* intermetallic AgIn₅ (space group #140), substitutional Cd on the In site (9-fold site), substituted fraction x = 1/20: DFT (LDA) (remark: doubtful: it includes the strain energy of another functional's geometry) substitution energy E_sub -0.08 eV
* hafnium nickel germanide (HfNiGe) (space group #216), neutral Ni vacancy defect, 24 atoms per supercell: DFT (r2SCAN) mean outward relaxation of the nearest neighbours around the defect -0.064 Å, maximum displacement of a host atom from its unrelaxed position 0.173 Å